DFT results

Q: What does DFT-HSE06 give for Rb2K3AgO2Te [Pmm2] (+1% equibiaxial strain in (100))?
A: The computed band gap is 2.55 eV.

Task: estimate the r²SCAN+SOC result for K2AuBr4 [P4/mmm] (remark: doubtful: a missing or small moment may come from starting with too little spin, or none).
Answer: computed band gap 0.00 eV